First-principles data

PET-MAD-S 1.6 (machine-learned potential) run on Au₄Al₃Ca [#123] finished: incompressibility = 96 GPa
PBEsol run on ordered Ba₀.₅Sr₀.₅Zn₂ [#191] finished: incompressibility = 37 GPa